DFT results

Sc5PS4 (space group Immm, #71), V_Sc[0] (site 3 of 3), 30-atom host supercell, chemical potentials taken from the elemental phases | r2SCAN | formation energy: 2.0 eV
CaRh2Ge2 (space group I4/mmm), neutral Ca vacancy, 25-atom cell, from the pure elements | HSE06 (remark: doubtful: it includes the strain energy of another functional's geometry) | formation energy: 3.4 eV
Mg3Sc6O (space group R-3m, #166), Mg_Sc[0] (site 1 of 2), 40-atom host supercell, chemical potentials taken from the elemental phases | r2SCAN+rVV10 | formation energy: 0.5 eV
In3SbSe2 (space group I4/mmm, #139), Se_Sb[0], 30-atom host supercell, chemical potentials taken from the elemental phases | PET-OMAD-S (machine-learned potential) | formation energy: -0.8 eV
CsIrS2 (space group P63/mmc, #194), V_Cs[0], 32-atom host supercell, chemical potentials taken from the elemental phases | LDA (remark: doubtful: it includes the strain energy of another functional's geometry) | formation energy: 2.1 eV
InGa2Al2P5 (space group I-4m2), neutral Cu interstitial, 30-atom cell, from the pure elements | MACE-MPA-0 (machine-learned potential) | formation energy: 1.4 eV
Ti6PtNiSi8 (space group Pm, #6), Ni_Si[0] (site 7 of 8), 32-atom host supercell, chemical potentials taken from the elemental phases | r2SCAN+rVV10 | formation energy: -0.1 eV
FePd7 (space group I4/mmm, #139), Fe_Pd[0] (next to 4 Fe and 8 Pd), supercell size: 32 atoms, chemical potential limit: Fe-rich | PET-OMat-S (machine-learned potential) | formation energy: -0.3 eV